With DFT-r2SCAN, we obtain for the (001) surface of CaCu2In in Pmma (7.2 Å film) an electronic density of states near the Fermi level (within about 0.2 eV) of 0.672 states/eV per atom.

With DFT-HSE06, we obtain for Sn$_{5}$MgTe$_{6}$ in C2/m, monoclinic a calculated band gap E$_{g}$ of 0.49 eV.